With hybrid DFT (HSE06), we obtain for hexagonal Hf3Pt2Ag3 (space group P-62m, #189) a calculated band gap of 0.0 eV.
With DFT (r2SCAN), we obtain for Y8TeSeS6 (space group Immm) a density of states within about 0.4 eV of the Fermi level of 0.352 states/eV per atom and an energy of mixing from Y4SeS3 and Y4TeS3 in the Cmmm structure of 2.068 meV/atom.
Calculations on the (001) surface of orthorhombic LiO2 (space group Pbca, #61) (11.0 Å slab) with hybrid DFT (HSE06) yield a calculated smallest direct gap of 2.140 eV.
Calculations on the neutral point defect Va_Y in monoclinic NaYCoWO6 (space group P2_1, #4) (40-atom simulation cell) with DFT-PBEsol yield a net spin moment of the cell of 7 μB and a largest spin moment on one atom of 2.691 μB.
With PET-OMat-S+D3(BJ) (machine-learned potential), we obtain for the point defect Hf_Ga in tetragonal Ga2S2Te (space group I4_1md, #109) (1 out of 16) a substitution energy of -0.6 eV.
With DFT-PBEsol, we obtain for tetragonal PdIn2 (space group I4/mcm, #140) a formation energy of -0.4 eV per atom.
Calculations on the (110) surface of half-Heusler ErNiSb (space group F-43m) (8.8 Å film) with DFT-PBEsol yield a work function of 3.5 eV.
Calculations on orthorhombic MgV4O10 (space group Amm2, #38) with MS0 yield a density of states within about 0.4 eV of the Fermi level of 0.175 states/eV per atom, a spin polarisation near the Fermi level of 74.19 % and a largest spin moment on one atom of 0.964 μB.
With hybrid DFT (HSE06), we obtain for the (100) surface of orthorhombic GaB2P3 (space group Imm2, #44) (8.4 Å slab) a calculated band gap of 1.4 eV.
Calculations on the point defect Re_Ta in rhombohedral double perovskite Ba2BiTaO6 (1 out of 4) with DFT (LDA) yield a net spin moment of the cell of 2 μB and a largest spin moment on one atom of 1.232 μB.
With hybrid DFT (HSE06), we obtain for the (100) surface of Fe5Co3 (space group I4/mmm) (4.0 Å film) a calculated band gap of 0.0 eV.
With HSEsol, we obtain for the (111) surface of cubic RhNi3 (space group Pm-3m, #221) (8.2 Å slab) (remark: doubtful: it includes the strain energy of another functional's geometry) a surface energy of 1.5 J/m².